Computed values

1. wurtzite AlN (space group #186), (Sc_Al + Be_Al) complex, charge 0, spin 1/2, about C1 symmetry, nucleus: N with 3 Al at 1.88 to 1.89 Å, with the most spin: DFT-HSE06 site-projected net spin of p character (PAW sphere) 0.491 electrons
2. α-Al2O3 (space group R-3c), Ga on Al's site next to Hf on Al's site, charge 0, spin 1/2, about C3 symmetry, nucleus: O with 2 Al at 1.80 Å and 1 Hf at 2.04 Å, 2.42 Å from the atom with the most spin, mean of 3 alike: DFT-HSE06 (remark: this charge is never the stable one) site-projected net spin of p character (PAW sphere) 0.067 electrons
3. monoclinic HfO2, (Si_Hf + S_O) complex, charge +1, spin 1/2, on the O site with 4 Hf at a mean 2.20 Å, about C1 symmetry, nucleus: O with 1 Si at 1.76 Å and 2 Hf at 2.12 to 2.19 Å, 2.62 Å from the atom with the most spin: DFT-HSE06 (remark: this charge is never the stable one) site-projected net spin of p character (PAW sphere) 0.010 electrons
4. β-Si3N4 (space group P63/m), Pd on Si's site, charge 0, spin 1, about C1 symmetry, nucleus: N with 2 Si at 1.68 to 1.69 Å and 1 Pd at 2.05 Å, 2.05 Å from the atom with the most spin: DFT-HSE06 (remark: the ground state is unsure) site-projected net spin of p character (PAW sphere) 0.206 electrons
5. β-Ga2O3, (N_O + Ge_Ga) complex, charge +1, spin 1/2, on the Ga site with 4 O at a mean 1.84 Å and the O site with 3 Ga at a mean 1.87 Å, about C1 symmetry, nucleus: O with 3 Ga at 1.84 to 1.94 Å, 2.93 Å from the atom with the most spin: DFT-HSE06 site-projected net spin of p character (PAW sphere) 0.023 electrons
6. wurtzite ZnO (space group P63mc), Ag on Zn's site next to Na on Zn's site, charge 0, spin 1, about Cs symmetry, nucleus: O with 2 Zn at 1.95 Å, 1 Ag at 2.06 Å and 1 Na at 2.24 Å, 2.06 Å from the atom with the most spin: DFT-HSE06 site-projected net spin of p character (PAW sphere) 0.371 electrons
7. monoclinic O2Zr (space group #14), (Sc_Zr + C_O) complex, charge +1, spin 1, on the O site with 3 Zr at a mean 2.09 Å, about C1 symmetry, nucleus: O with 1 Sc at 2.19 Å and 3 Zr at 2.19 to 2.24 Å, 2.68 Å from the atom with the most spin: DFT-HSE06 site-projected net spin of p character (PAW sphere) 0.024 electrons
8. ZrSiO4 (space group I41/amd), La on Zr's site next to N on O's site, charge +1, spin 1/2, about C1 symmetry, nucleus: O with 1 N at 1.37 Å, 1 Si at 1.75 Å and 1 Zr at 2.28 Å, 1.37 Å from the atom with the most spin: DFT-HSE06 (remark: a lower, rearranged state exists) site-projected net spin of p character (PAW sphere) 0.109 electrons
9. ordered Hf0.5Zr0.5O2 (space group #7), (Vac_O + Y_Zr) complex, polar orthorhombic phase, Hf and Zr in alternate (001) planes, charge 0, spin 1/2, on the O site with 1 Hf and 2 Zr at a mean 2.11 Å, about C1 symmetry, nucleus: O with 2 Hf at 2.08 to 2.16 Å, 1 Zr at 2.13 Å and 1 Y at 3.00 Å, 4.78 Å from the atom with the most spin: DFT-HSE06 site-projected net spin of p character (PAW sphere) 0.014 electrons
10. alpha-quartz O2Si (space group #154), (S_O + Hf_Si) complex, charge -1, spin 1/2, about C1 symmetry, nucleus: O with 1 Si at 1.59 Å and 1 Hf at 1.94 Å, 1.94 Å from the atom with the most spin: DFT-HSE06 (remark: this charge is never the stable one) site-projected net spin of p character (PAW sphere) 0.004 electrons
11. c-BN, (Vac_B + O_N) complex, charge +1, spin 3/2, about C3v symmetry, nucleus: N with 4 B at 1.57 Å, 2.41 Å from the atom with the most spin, mean of 3 alike: DFT-HSE06 (remark: a state with opposed spins is lower; not HSE06's ground state) site-projected net spin of p character (PAW sphere) 0.044 electrons
12. MgO (space group #225), (Na_Mg + B_Mg) complex, charge +1, spin 1/2, about C1 symmetry, nucleus: O with 4 Mg at 2.02 to 2.15 Å and 1 Na at 2.27 Å, with the most spin: DFT-HSE06 site-projected net spin of p character (PAW sphere) 0.625 electrons